With RPBE, we obtain for an isolated W adatom on W(110) with 0.25 ML of Zr substituted into the surface layer (remark: not checked against measurements; the added element's arrangement is assumed) a hopping diffusion barrier in the easiest direction of 2.352 eV.
Calculations on one adsorbed Zn atom on an Cu(100) substrate with r2SCAN+rVV10 (remark: this method missed its lab check on barriers) yield a hopping diffusion barrier in the easiest direction of 0.383 eV and a barrier for exchange with a surface atom of 0.923 eV.
Calculations on a single Os adatom on Ir(100) with r2SCAN+rVV10 (remark: this method missed its lab check on barriers) yield a hopping diffusion barrier in the easiest direction of 1.428 eV and a barrier for exchange with a surface atom of 0.587 eV.
Calculations on one adsorbed C atom on an Rh(111) substrate with RPBE (remark: the same calculation in r2SCAN+rVV10 missed its lab check on barriers) yield a hopping diffusion barrier in the easiest direction of 0.671 eV.
Calculations on the Co adatom on pseudomorphic 2 ML Nb/Mo(110) with r2SCAN+rVV10 (remark: not checked against measurements; functionals disagree on its spin; the added element's arrangement is assumed) yield a hopping diffusion barrier in the easiest direction of 0.256 eV.
Calculations on a single Cu atom adsorbed on the Pt(111) surface at a biaxial tensile strain of 1.5% with DFT (PBEsol) (remark: not checked against measurements) yield a hopping diffusion barrier in the easiest direction of 0.202 eV.
Calculations on one adsorbed Y atom on an Al(100) substrate with DFT (PBEsol) (remark: the same calculation in r2SCAN+rVV10 missed its lab check on barriers) yield a hopping diffusion barrier in the easiest direction of 0.440 eV and a barrier for exchange with a surface atom of 0.311 eV.